DFT results

revTPSS run on Ta3V5Mo4Os4 in P-43m finished: computed band-gap energy = 0.00 eV
WC run on (100)-oriented monoclinic CsAuClF2 surface in C2/m, 9.4 Å film (remark: doubtful: it includes the strain energy of another functional's geometry) finished: surface formation energy = 0.26 J/m^2
MS1 run on tetragonal Hf5Rh4Cu in P4/mmm finished: density of states within about 0.4 eV of the Fermi energy = 0.770 states/eV per atom
v2-sregTM run on tetragonal BaAgAl3 in I4mm, neutral Al vacancy (VAl) (4-fold site), 25-atom cell finished: density of states within about 0.4 eV of the Fermi energy = 0.427 states/eV per atom
DFT (LDA) run on (001)-oriented monoclinic Mg4CuGa surface in C2/c, 4.8 Å film finished: density of states within about 0.2 eV of the Fermi energy = 0.402 states/eV per atom
DFT-PBEsol run on trigonal TiRhAs in P31m, Mg-on-Ti substitution (MgTi), 1 in 9 finished: density of states within about 0.4 eV of the Fermi energy = 0.743 states/eV per atom
r2SCAN+rVV10 run on tetragonal Ta6VFe in I4/mmm finished: density of states within about 0.4 eV of the Fermi energy = 0.980 states/eV per atom
DFT-r2SCAN run on monoclinic Lu2AlNbO7 in Cm, neutral Lu vacancy (VLu), 33-atom cell, from the pure elements finished: formation enthalpy = 14.07 eV
SevenNet-l3i5 (machine-learned potential) run on rhombohedral Ag2CuAl2 in R3m finished: lowest zone-center optical phonon frequency (negative if imaginary) = 49.25 1/cm
rVV10 run on Pb2SnS3, film, in (100) orientation,, about 8 Å thick ({110} on the underlying cubic axes) finished: E_vac − E_VBM = 4.67 eV
DFT-PBEsol run on orthorhombic LaLu2AlO6 in Pmn21 (remark: without LO-TO splitting) finished: top zone-centre optical mode = 650 1/cm
DFT-r2SCAN run on tetragonal Pd6NiCu in P4/mmm, neutral Ni on the Pd site (NiPd) (next to 2 Cu, 2 Ni and 8 Pd), 32-atom cell finished: average nearest-neighbor outward relaxation at the defect site = -0.040 Å